First-principles data

Task: estimate the r²SCAN+rVV10 result for the reaction 2 As (top layer) → As2(g) + a dimer vacancy (desorption of a group V dimer) at the two atoms of one dimer (bare As and bare As) on clean Ge(001)-(2×1) with a top layer of As (A = 2.56 nm² per surface cell) (remark: for the first to leave a perfect terrace).
Answer: ZPE correction to the reaction energy, with separated products as the final state -0.06 eV

Q: What does r²SCAN+rVV10 give for the reaction 2 Sb (top layer) → Sb2(g) + a dimer vacancy (desorption of a group V dimer) at the two atoms of one dimer (bare Sb and bare Sb) on clean Si(001)-2×1, strained by +3.0% in its plane, with its top layer of Sb (A = 2.51 nm² per surface cell) (remark: for the first to leave a perfect terrace)?
A: The ZPE correction to the reaction energy, with separated products as the final state is -0.08 eV.

Task: estimate the r²SCAN+rVV10 result for the etch step *Al + *OH + HBr(g) → *Al-Br + H2O(g) (HBr turning OH into H2O) on hydroxylated Al<sub>2</sub>O<sub>3</sub>(0001) facet (alpha phase, bridge-site OH at 15.3 per nm²) (surface area of 1.37 nm² per cell).
Answer: zero-point vibrational energy correction to the overall reaction energy, separated reactants to separated products 0.01 eV

Q: What does r²SCAN+rVV10 give for the reaction NH2* + aniline → NHPh* + NH3 (surface group's replacement) on amorphous Si2N2O with 1.7 NH2, 3.4 OH and 3.4 NH per nm² (1.18 nm² cell) (remark: its edge-sharing tetrahedra may be unusually reactive; one patch of a glass that a learned potential made)?
A: The change in zero-point energy from isolated reactants to isolated products is -0.07 eV.

Task: estimate the r²SCAN+rVV10 result for the etch step (*N)3SiF + HCl(g) → (*N)2SiClF + *NH (HCl breaking the Si-N back bond) on a-Si<sub>3</sub>N<sub>4</sub> (4.3 F nm⁻², 4.3 NH nm⁻²) (site: Si, initial bonds: F 1.58 Å, N 1.73 Å, N 1.77 Å, N 1.80 Å, bond broken: 1.77 Å, cell area: 1.16 nm²) (remark: its edge-sharing tetrahedra may be unusually reactive; one patch of a glass that a learned potential made; one site of one small amorphous model; the surface is metastable, as it has a lower form).
Answer: ZPE correction to ΔE<sub>rxn</sub> (product relative to separated reactants) 0.15 eV

Task: estimate the r²SCAN+rVV10 result for the etch step (*Ge)2(*SiF)GeF + F(g) → (*Ge)(*SiF)GeF2 + *Ge• (F• breaking the Ge-Ge back bond) on Si0.5Ge0.5(100)-(2×1), with one F on each dimer atom (1.22 nm² cell) (remark: its electronic state is in doubt; one random arrangement of the alloy).
Answer: ZPVE correction to ΔE<sub>rxn</sub> (product relative to separated reactants) 0.04 eV

Q: What does r²SCAN+rVV10 give for the reaction PH2* → PH* + H* (decomposition of an adsorbed fragment; the group's H moves to a surface Si atom that is two bonds from its site, and its P atom bonds to a surface Si atom that is bonded to its site) at the two atoms of one dimer (Si-PH2 and Si-H) on otherwise clean Si(001)-2×1 with one P atom at the nearest like top-layer site not bonded to the site (A = 2.36 nm² per surface cell) (remark: a bare dimer is flat rather than buckled in some state; its electronic state is in doubt)?
A: The ZPE correction to the reaction energy is 0.00 eV.

Q: What does r²SCAN+rVV10 give for the ligand transfer F* + Ga(CH3)3 → CH3* + GaF(CH3)2, which hands CH3 to a top Ga atom (originally bonded to 3 F and 2 O) on F-terminated β-Ga<sub>2</sub>O<sub>3</sub>(010) (11.6 F/nm²) (surface area of 1.37 nm² per cell) (remark: the product has a lower form; the surface is metastable, as it has a lower form)?
A: The zero-point vibrational energy correction to the overall reaction energy, separated reactants to separated products is 0.02 eV.

Q: What does r²SCAN+rVV10 give for the reaction Si-O + HF → Si-F + H-O of one molecule with one Si-O bond in a-Al<sub>2</sub>SiO<sub>5</sub> (one site chosen for a low-lying TS, bond length 1.57 Å, attacked Si neighbors: 4 O, leaving O neighbors: 1 Si + 1 Al, Si–O–Al angle: 121°) (remark: a learned potential made the glass; other bonds change too; the attacked bond doesn't fully break)?
A: The zero-point contribution to the energy of reaction (referenced to the isolated molecule and pristine glass) is 0.11 eV.

Task: estimate the r²SCAN+rVV10 result for the reaction O-H* + (O)2Sn(NMe2)2* → (O)3Sn(NMe2)* + HNMe2 (later ligand exchange; following O-H* + Sn(NMe2)4 → O-Sn(NMe2)3* + HNMe2 and then O-H* + O-Sn(NMe2)3* → (O)2Sn(NMe2)2* + HNMe2; the grafted Sn is bonded to two O of the surface) on hydroxylated rutile SnO2(110), with 4.7 terminal OH and 4.7 bridging OH per nm² (1.29 nm² cell) (remark: sensitive to the slab's thickness; the proton has already passed before the step; the starting fragment isn't quite the equation's).
Answer: ZPE correction to the reaction energy, with separated products as the final state -0.10 eV

Q: What does r²SCAN+rVV10 give for the reaction O-H* + O-Si(SiCl3)Cl2* → (O)2Si(SiCl3)Cl* + HCl (later ligand exchange; following O-H* + Si2Cl6 → O-Si(SiCl3)Cl2* + HCl; the grafted Si is bonded to one O of the surface; SiCl3 = trichlorosilyl) on amorphous InGaZnO<sub>4</sub> with 6.9×10¹⁴ OH/cm² (A = 1.16 nm² per surface cell) (remark: may be largely strain; one patch of a glass that a learned potential made)?
A: The ZPE correction to the reaction energy, with separated products as the final state is -0.11 eV.

Q: What does r²SCAN+rVV10 give for the reaction Br* + H* → HBr(g) (recombinative desorption) at two neighbouring rebonded atoms at a step's foot (Si-Br and Si-H) on 2×1-reconstructed Si(001) with rebonded SB steps and no spectator adsorbates (A = 4.73 nm² per surface cell) (remark: a structure isn't fully relaxed; other bonds change too; the steps were kept buckled, though a level form with spins is lower in some methods)?
A: The ZPE correction to the reaction energy, with separated products as the final state is -0.10 eV.

Q: What does r²SCAN+rVV10 give for the reaction O-H* + MoO2Cl2 → O-MoO2Cl* + HCl (first ligand exchange) on amorphous HfO<sub>2</sub> with 6.7×10¹⁴ OH/cm² (A = 1.19 nm² per surface cell) (remark: one patch of a glass that a learned potential made; other bonds change too)?
A: The zero-point vibrational energy (ZPVE) correction to the reaction energy between separated reactants and separated products is -0.12 eV.

Q: What does r²SCAN+rVV10 give for the reaction Cl* + H* → HCl(g) (recombinative desorption) at two bonded surface atoms (Al-Cl and N-H) on otherwise clean AlN(10-10) (1.23 nm² cell)?
A: The ZPE correction to the reaction energy, with separated products as the final state is -0.16 eV.

Task: estimate the r²SCAN+rVV10 result for the etch step *InCl2 + Cl2(g) → *InCl2-Cl + Cl (on 1 As and 1 In) (Cl2 splitting its Cl-Cl bond; once the site has reacted with 2 Cl2) on pristine In<sub>0.5</sub>Ga<sub>0.5</sub>As(110) surface (surface area of 1.46 nm² per cell) (remark: a surface atom is also pulled from its site; the alloy is an ordered stand-in; the reacting atom has left the lattice).
Answer: ZPVE correction to ΔE<sub>rxn</sub> (product relative to separated reactants) 0.01 eV

Q: What does r²SCAN+rVV10 give for the reaction SiCl2(g) → SiCl2* (addition to dangling bonds; one Si atom bonds to the bare site) at a bare C atom on 4H-polytype SiC(000-1) otherwise covered by H (H* on an C next to the site, 0.98 nm² cell)?
A: The ZPE(product) − ZPE(separated reactants) is 0.06 eV.

Q: What does r²SCAN+rVV10 give for the ligand transfer F* + BCl3 → Cl* + BFCl2, which hands Cl to a top Ga atom (originally bonded to 5 F) on 5-coordinated surface site of GaF<sub>3</sub> (01-12) (surface area of 2.01 nm² per cell) (remark: the ligand ends on another atom)?
A: The zero-point vibrational energy correction to the overall reaction energy, separated reactants to separated products is 0.02 eV.

Q: What does r²SCAN+rVV10 give for the ligand transfer F* + AlCl(CH3)2 → Cl* + AlF(CH3)2, which hands Cl to a top Zr atom (originally bonded to 5 F and 3 O) on fluorinated monoclinic ZrO2(-111), with 18.0 F per nm² (1.33 nm² cell) (remark: other bonds change too; the product has a lower form; the starting site has a lower form; the surface is metastable, as it has a lower form)?
A: The zero-point vibrational energy correction to the overall reaction energy, separated reactants to separated products is 0.00 eV.

Q: What does r²SCAN+rVV10 give for the etch step COF2(g) → COF (on 1 Ga and 1 N) + F (on 1 Ga) (COF2 breaking its C-F bond) on clean GaN(10-10) (simulation cell of 0.99 nm²)?
A: The ZPE correction to ΔE<sub>rxn</sub> (product relative to separated reactants) is 0.04 eV.

Q: What does r²SCAN+rVV10 give for the reaction MoCl5 → MoCl4* + Cl* (dissociative adsorption) on bare Ru(0001) surface (A = 1.01 nm² per surface cell) (remark: other bonds change too)?
A: The ZPE(product) − ZPE(separated reactants) is 0.02 eV.

Task: estimate the r²SCAN+rVV10 result for the etch step *MoCl2 + *Cl → MoCl3(g) (the Mo is an adatom, and takes Cl from the terrace) on Mo(110) with 5.4 Cl/nm² on the terrace (surface area of 1.12 nm² per cell) (remark: the open-shell product is less sure).
Answer: ZPE correction to ΔE<sub>r</sub> to the separated products -0.04 eV

Task: estimate the r²SCAN+rVV10 result for the etch step *WOF2 + *F → WOF3(g) (the W is an adatom, and takes F from the terrace) on W(110) with 3.5 F per nm² on its terrace (1.13 nm² cell) (remark: the open-shell product is less sure).
Answer: ZPE correction to ΔE<sub>r</sub> to the separated products -0.02 eV

Task: estimate the r²SCAN+rVV10 result for the reaction Cl* + H* → HCl(g) (recombinative desorption) at neighbouring atoms of two dimers in one row (Si-Cl and Si-H) on otherwise clean Si<sub>0.75</sub>Ge<sub>0.25</sub>(001)-2x1 (A = 2.41 nm² per surface cell) (remark: one random arrangement of the alloy).
Answer: ZPE correction to the reaction energy, with separated products as the final state -0.08 eV

Q: What does r²SCAN+rVV10 give for the etch step *TiBr2 + *Br → TiBr3(g) (the Ti is an adatom, and takes Br from the terrace) on Ti(0001) with 0.8 Br per nm² on its terrace (1.19 nm² cell) (remark: other bonds change too; r2SCAN+rVV10's magnetism here may be an artefact; the open-shell product is less sure)?
A: The ZPE correction to ΔE<sub>r</sub> to the separated products is -0.03 eV.

Task: estimate the r²SCAN+rVV10 result for the reaction Si-O + NH3 → Si-NH2 + H-O of one molecule with one Si-O bond in phosphosilicate glass (P/Si molar ratio 0.125, simulated as Si<sub>32</sub>P<sub>4</sub>O<sub>74</sub>) (at a typical Si–O–Si linkage of 156°, breaking bond 1.61 Å, target Si bonded to 4 O, leaving O to 2 Si) (remark: the glass is a bond-switching model; other bonds change too; the attacked bond doesn't fully break).
Answer: zero-point contribution to the energy of reaction (referenced to the isolated molecule and pristine glass) 0.13 eV

Q: What does r²SCAN+rVV10 give for the etch step HBr(g) → Br (on 3 In) + H (on 1 O) (HBr splitting its H-Br bond, starting over In and O) on fluorinated bixbyite In<sub>2</sub>O<sub>3</sub>(111) slab with a bridging F surface density of 3.4 nm⁻² (simulation cell of 1.78 nm²)?
A: The ZPE correction to ΔE<sub>rxn</sub> (product relative to separated reactants) is 0.16 eV.

Q: What does r²SCAN+rVV10 give for the etch step Br2(g) → Br (held as an anion, near the surface but with no covalent bond to it) + Br (on 3 Mo) (Br2 breaking its Br-Br bond) on monolayer MoS2, with one top S in 16 missing (simulation cell of 1.40 nm²)?
A: The ZPE correction to ΔE<sub>rxn</sub> (product relative to separated reactants) is 0.03 eV.

Q: What does r²SCAN+rVV10 give for the reaction Si-O + HF → Si-F + H-O of one molecule with one Si-O bond in compacted SiO<sub>2</sub> glass (at a typical Si–O–Si linkage of 139°, breaking bond 1.62 Å, target Si bonded to 4 O, leaving O to 2 Si) (remark: the glass is a bond-switching model; the attacked bond doesn't fully break)?
A: The zero-point contribution to the energy of reaction (referenced to the isolated molecule and pristine glass) is 0.11 eV.

Q: What does r²SCAN+rVV10 give for the reaction Ge2H6(g) → GeH3* + GeH3* (dissociative adsorption) at the two atoms of one dimer (bare Si and bare Si) on hydrogen-covered Si(001)-(2×1) surface, apart from the reaction site, with one gallium atom directly underneath that site (A = 2.36 nm² per surface cell) (remark: other bonds change too; the product isn't quite the equation's)?
A: The ZPE(product) − ZPE(separated reactants) is -0.04 eV.

Task: estimate the r²SCAN+rVV10 result for the etch step *PtCl2 + *Cl → PtCl3(g) (the Pt is an adatom, and takes Cl from the terrace) on Pt(111) with 5.6 Cl per nm² on its terrace (1.07 nm² cell) (remark: its electronic state is in doubt; the open-shell product is less sure).
Answer: ZPE correction to ΔE<sub>r</sub> to the separated products -0.04 eV

Q: What does r²SCAN+rVV10 give for the etch step (*Ge)3GeCl + Cl(g) → (*Ge)2GeCl2 + *Ge• (Cl• breaking the Ge-Ge back bond) on mono-Cl-terminated Ge(111), one Cl per top-layer Ge (surface area of 1.25 nm² per cell) (remark: its electronic state is in doubt; other bonds change too; without the halogen atom's spin-orbit coupling)?
A: The ZPVE correction to ΔE<sub>rxn</sub> (product relative to separated reactants) is -0.03 eV.

Q: What does r²SCAN+rVV10 give for the reaction Si-O + H2O → Si-OH + H-O of one molecule with one Si-O bond in a-La<sub>2</sub>Si<sub>2</sub>O<sub>7</sub> (one scissile bond (1.61 Å, chosen for a low TS), attacked Si center bound to 4 O, leaving-group O to 1 Si and 2 La at 115° and 144° to the scissile bond) (remark: a learned potential made the glass; other bonds change too; the attacked bond doesn't fully break)?
A: The zero-point contribution to the energy of reaction (referenced to the isolated molecule and pristine glass) is 0.11 eV.